DFT results

| crystal | symmetry | functional | V/N [Å³/atom] |
|---|---|---|---|
| PdPt2In6 | P-3m1 | r2SCAN meta-GGA | 21.9 |
| RbSb3O4I2 | P1 | r2SCAN meta-GGA | 25.4 |